DFT results

ωB97M-V without VV10//ωB97X-D3(BJ) run on gaseous CrOCl3, name: trichlorooxochromium finished: magnitude of the dipole moment = 0.67 D
ωB97X-D3(BJ) run on gaseous MoH(SiHCl2)(CO)5 finished: permanent electric dipole moment (μ) = 2.56 D